Computed values

Task: estimate the r2SCAN meta-GGA result for Ga2Si2O7 (space group P-1, #2).
Answer: shear modulus 72 GPa and Young's modulus 185 GPa

Q: What does r2SCAN+rVV10 give for Ta3SBr7 (space group Cm, #8)?
A: The shear modulus is 21 GPa and the Young's modulus is 52 GPa.

Task: estimate the r2SCAN meta-GGA result for VMnCoGa (space group P-43m, #215).
Answer: shear modulus 97 GPa and Young's modulus 217 GPa

Q: What does r2SCAN meta-GGA give for L12 FePd3 (space group Pm-3m, #221)?
A: The shear modulus is 73 GPa and the Young's modulus is 195 GPa.

Q: What does r2SCAN meta-GGA give for BaZnIn (space group Pnma)?
A: The shear modulus is 16 GPa and the Young's modulus is 41 GPa.

Q: What does r2SCAN meta-GGA give for ScAuSi (space group P-6m2, #187)?
A: The shear modulus is 74 GPa and the Young's modulus is 185 GPa.

Q: What does r2SCAN+rVV10 give for diantimony triselenide (space group P2_1/c, #14)?
A: The shear modulus is 14 GPa and the Young's modulus is 34 GPa.

Q: What does r2SCAN meta-GGA give for NdFe6Ga6 (space group Immm, #71)?
A: The shear modulus is 68 GPa and the Young's modulus is 168 GPa.